Q: What does r2SCAN with HSE06 band edges give for a substitutional F impurity at the S site in Cu$_2$MgTiS$_4$ (I$\bar{4}$2m, No. 121) (remark: further charges may be stable)?
A: The emission FWHM at room temperature for hole capture in charge state 0 is 0.26 eV.

Q: What does r²SCAN give for a neutral Ir vacancy defect in ErIrGa (Pnma, No. 62) (Ir-rich limit)?
A: The defect formation energy (no ionic relaxation) is 2.19 eV and the change in the non-4f part of the net moment is 0.0 μB.